DFT results

According to r2SCAN, tetragonal In2MgTh (P4/mmm) has a shear elastic modulus of 40 GPa and a Young's modulus of elasticity of 100 GPa.

At the r2SCAN, against HSE06's band edges level, Ru(W) in hexagonal W8Sn5O22 (P63/m) shows an E_C − E_D of 1.68 eV, an acceptor ionization energy of 1.63 eV, an energy separation between the deepest defect level and the nearest band edge of 0.73 eV, a photon energy ħω_max at the maximum of the defect emission band of 1.22 eV and a classical energy barrier to non-radiative capture at the defect of 0.90 eV.